DFT results

crystal; system; theory; result
gaseous Ni(CO)2(CNMe)⁺; doublet, cation of: dicarbonyl(methyl isocyanide)nickel; ωB97X-D3(BJ); "shortest centre–ligand Ni–C bond distance 1.934 Å; longest center-to-ligand Ni–C distance 1.962 Å; C-Ni-C bond angle (min.) 102 degrees; θ_max(C–Ni–C) 154 degrees"
gaseous NiCp(allyl)⁺; doublet, rearranged, cation of: (allyl)(cyclopentadienyl)nickel; ωB97X-D3(BJ); shortest d(Ni–C) 2.126 Å
gaseous Ni(MeCp)(OH)⁺; doublet, cation of: hydroxo(methylcyclopentadienyl)nickel; ωB97X-D3(BJ); "shortest centre–ligand Ni–C bond distance 2.076 Å; longest center-to-ligand Ni–C distance 2.154 Å; distance between Ni and O 1.691 Å; MeCp-Ni-O angle 156 degrees"
gaseous Ni(CO)3(N2)⁻; doublet, in loosely held pieces, anion of: tricarbonyl(dinitrogen)nickel; ωB97X-D3(BJ); "shortest d(Ni–C) 1.767 Å; shortest d(Ni–N) 4.106 Å"
gaseous Ni(CO)3(OH2)⁻; doublet, in loosely held pieces, anion of: aquatricarbonylnickel; ωB97X-D3(BJ); shortest d(Ni–C) 1.768 Å